compound & case & method & remark & strain-induced shift in formation energy under +2% in-plane biaxial strain on (001), charge state q = 0 [meV] \\
\hline
low quartz (silicon(IV) oxide) & point defect Cd_Si, most favourable atomic arrangement for each defect charge & HSE06 & a doubtful state; depends on the cell's size; it may have changed its form; not checked against measurements & 238 \\